## Pd2LaMg (R-3m)
PET-MAD-S 1.6 (machine-learned potential) results
elastic stiffness constant C44: 23.46 GPa
Hill-averaged Poisson ratio: 0.316
isotropic aggregate VP: 3.647 km/s
transverse elastic wave velocity in the polycrystal: 1.893 km/s
θD from elastic constants: 226.5 K

## PbAgLa (P6_3mc)
hybrid DFT (HSE06) results
bulk modulus: 61 GPa